DFT results

Within HSEsol, the (10-10) face of rhombohedral ZnCo3 [No. 166] (4.3-Å-thick slab) is found to have a calculated band gap of 0.00 eV.
Within BEEF-vdW, monoclinic Bi2NiF8 [No. 12] (remark: not the ground state) is found to have a calculated band gap of 1.21 eV.
Within HISS, the (10-10) surface of Zr3Ir2PdAl3 [P-62m] (18.5 Å film) is found to have a calculated band gap of 0.00 eV.
monoclinic In2AsPS2 [No. 6] was studied in sX-LDA, where its calculated band gap equals 0.00 eV.
Within HSE06, the (11-20) face of trigonal NbTiHfN3 [No. 156] (7.7-Å-thick slab) is found to have a calculated band gap of 0.00 eV.
Within HSE06, the (10-10) face of trigonal AlIn2N3 [No. 164] (8.2-Å-thick slab) is found to have a calculated band gap of 0.00 eV.
MgZn2HgTe4 [I-4] was studied in HSE06, where its calculated band gap equals 1.70 eV.
The (10-10) surface of CuAuO2 [P63/mmc] (5.2 Å film) was studied in HISS, where its calculated band gap equals 0.00 eV.
The (11-20) face of trigonal Al6Ni3Pt [No. 156] (8.1-Å-thick slab) was studied in HSE06, where its calculated band gap equals 0.00 eV.
Within HSE06, D03 NiFe3 is found to have a calculated band gap of 0.00 eV.
tetragonal ordered Mg0.5Zn0.5SiN2 [No. 82] was studied in PBEsol (remark: doubtful: it relaxed to a cell whose proportions differ from the given one's by over 8%), where its calculated band gap equals 3.18 eV.
Within GW (G₀W₀@HSE06), Sc2TaNbO8 [Immm] is found to have a calculated band gap of 4.22 eV.
monoclinic ordered Cd0.5Hg0.5Se0.25Te0.75 [No. 8] was studied in r²SCAN, where its calculated band gap equals 0.00 eV.
Mo4As3P [Pm] was studied in optPBE-vdW, where its calculated band gap equals 0.00 eV.
The (110) face of tetragonal Pt5MoV4 [No. 123] (5.7-Å-thick slab) was studied in PBEsol, where its calculated band gap equals 0.00 eV.
The (11-20) face of rhombohedral Cu3NiCo [No. 160] (5.0-Å-thick slab) was studied in HISS, where its calculated band gap equals 0.00 eV.
monoclinic ordered Sn2.5Si0.5N4 [No. 6] was studied in HSE06, where its calculated band gap equals 1.89 eV.
Within r²SCAN, the (001) face of triclinic MoNb2Ti4 [No. 2] (6.0-Å-thick slab) is found to have a calculated band gap of 0.00 eV.
Within HSE06, the (101) face of tetragonal MnCaSb2 [No. 129] (4.0-Å-thick slab) (remark: not the ground state) is found to have a calculated band gap of 0.00 eV.
Within HSE06, rhombohedral V2Mg3O8 [No. 166] is found to have a calculated band gap of 5.13 eV. In experiments on V2Mg3O8 (Cmce), the optical gap is 3.85 eV (fundamental absorption boundary, optical absorption).
Within r²SCAN, orthorhombic Ni3PtCo2 [No. 38] is found to have a calculated band gap of 0.00 eV.
hexagonal InMo4GeC2 [No. 187] was studied in r²SCAN, where its calculated band gap equals 0.00 eV.
The (11-20) surface of TiTaW [P3m1] (6.8 Å film) was studied in vdW-DF, where its calculated band gap equals 0.00 eV.
The (110) face of tetragonal Au3Hf2 [No. 139] (7.3-Å-thick slab) was studied in HISS, where its calculated band gap equals 0.00 eV.
RaCa2Sb2 [P-3m1] was studied in HSE06, where its calculated band gap equals 1.86 eV.
The (11-20) face of trigonal CaCsSbBr6 [No. 149] (14.7-Å-thick slab) was studied in HSE06, where its calculated band gap equals 3.81 eV.
A (0001) film of Ti3W4 (about 13 Å thick ({111} on the underlying cubic axes), with Re for the outermost W) was studied in HSE06, where its calculated band gap equals 0.00 eV.
Within r²SCANh, orthorhombic AgScSrSe3 [No. 63] is found to have a calculated band gap of 1.82 eV.
Within LDA, rhombohedral NiFeBaP2O8 [No. 146] is found to have a calculated band gap of 0.00 eV.
The (11-20) face of rhombohedral ZnNiY2O6 [No. 148] (8.1-Å-thick slab) was studied in HISS, where its calculated band gap equals 2.49 eV.
The (11-20) face of trigonal ZrLi2F6 (10.0-Å-thick slab) was studied in HISS, where its calculated band gap equals 9.20 eV.
Within HSE06, the (010) face of orthorhombic Pd2ZrSi2 [No. 36] (16.8-Å-thick slab) is found to have a calculated band gap of 0.00 eV.